DFT results

a 7-µm-thick 3C-AlN drift layer with a doping concentration of 1 × 10¹⁶ cm⁻³ was studied in VASP (PBE), where its V_(BR) equals 1690 V, its maximum electric field at breakdown equals 3.18 MV/cm, its log10 tunnel current at BV equals -10.9 A/cm² and its electron drift velocity under breakdown conditions equals 1.04 10⁷ cm/s. a 4-µm-thick 3C-AlGaN₂ drift layer with a doping concentration of 1 × 10¹⁶ cm⁻³ was studied in VASP (PBE), where its V_(BR) equals 857 V, its log10 tunnel current at BV equals -5.63 A/cm², its field at which the electron impact ionization coefficient reaches 10⁴ cm⁻¹ equals 3.42 MV/cm, its electron drift velocity under breakdown conditions equals 1.03 10⁷ cm/s and its hole impact ionization threshold energy equals 3.81 eV. Within VASP (mBJ), a 10-µm-thick 3C-SiC drift layer with a doping concentration of 4 × 10¹⁶ cm⁻³ is found to have a V_(BR) of 216 V and a hole impact ionization threshold energy of 3.68 eV. Within VASP (mBJ), a 0.7 µm Al₃InP₄ film with a doping density of 1 × 10^15 cm^-3 is found to have a V_(BR) of 53.2 V and a threshold energy for electron-initiated impact ionization of 3.56 eV. Within Quantum ESPRESSO (PBE), 2e15 cm-3 doped 2H-Al₃GaN₄ of thickness 10 µm is found to have a V_(BR) of 3320 V, a maximum electric field at breakdown of 3.53 MV/cm, a log10 tunnel current at BV of -8.43 A/cm², a field at which the electron impact ionization coefficient reaches 10⁴ cm⁻¹ of 5.21 MV/cm and an electron drift velocity under breakdown conditions of 1.02 10⁷ cm/s. 3e15 cm-3 doped 2H-SiC of thickness 20 µm was studied in Quantum ESPRESSO (PBE), where its V_(BR) equals 1940 V and its hole impact ionization threshold energy equals 3.59 eV. 4H-BP (thickness 20 µm, doping 7e15 cm⁻³) was studied in VASP (PBE), where its V_(BR) equals 488 V, its maximum electric field at breakdown equals 1.13 MV/cm and its field at which the electron impact ionization coefficient reaches 10⁴ cm⁻¹ equals 1.26 MV/cm. Within VASP (PBE), 0.5 µm of Si, doped to 2e15 cm⁻³ is found to have a V_(BR) of 14.9 V, a threshold energy for electron-initiated impact ionization of 1.99 eV and an electron drift velocity under breakdown conditions of 1.10 10⁷ cm/s. Within VASP (PBE), a GeSi layer with thickness d = 0.8 µm and doping N = 1·10¹⁶ cm⁻³ is found to have a V_(BR) of 18.6 V, an electron drift velocity under breakdown conditions of 0.868 10⁷ cm/s and an E-field for a hole avalanche coefficient βp of 10⁴ cm⁻¹ of 0.227 MV/cm. Within PBE bands corrected to HSE06 with PBE electron-phonon scattering, in energy-diffusion and device equations, a 14 µm thick 3C-C layer with a doping concentration of 2 × 10¹⁵ cm⁻³ is found to have a V_(BR) of 2810 V. 0.5 µm of InP, doped to 1e15 cm⁻³ was studied in VASP (PBE), where its V_(BR) equals 20.6 V, its log10 tunnel current at BV equals 2.29 A/cm² and its electron drift velocity under breakdown conditions equals 0.615 10⁷ cm/s. a zb-GaN layer (thickness d = 10 µm, doping N = 2 × 10¹⁵ cm⁻³) was studied in VASP (PBE), where its V_(BR) equals 1030 V, its log10 tunnel current at BV equals -6.22 A/cm², its electron drift velocity under breakdown conditions equals 1.30 10⁷ cm/s and its hole impact ionization threshold energy equals 2.93 eV. 10 µm of 2H-BN, doped to 5e16 cm⁻³ was studied in Quantum ESPRESSO (PBE), where its V_(BR) equals 1460 V, its maximum electric field at breakdown equals 6.28 MV/cm and its hole impact ionization threshold energy equals 7.11 eV. a 1 µm GaAs film with a doping density of 1 × 10^15 cm^-3 was studied in VASP (mBJ), where its V_(BR) equals 33.3 V and its E-field for a hole avalanche coefficient βp of 10⁴ cm⁻¹ equals 0.341 MV/cm. Within VASP (PBE), a 1.22 µm AlGaAs₂ film with a doping density of 1 × 10^15 cm^-3 is found to have a V_(BR) of 39.2 V, a log10 tunnel current at BV of -9.48 A/cm² and an E-field for a hole avalanche coefficient βp of 10⁴ cm⁻¹ of 0.347 MV/cm. Within diode avalanche simulation with ionisation coefficients from HSE06-matched PBE bands and PBE phonons, 1.4 µm of GaIn3P4, doped to 2.2e16 cm⁻³ is found to have a V_(BR) of 64.4 V.